Computed values

DFT-PBEsol gives orthorhombic NbRuAl in Cmcm a room-temperature resistivity of 44.7 μΩ-cm. DFT-PBEsol gives tetragonal InBSb2 in P-4m2 (remark: doubtful) a room-temperature resistivity of 92.2 μΩ-cm.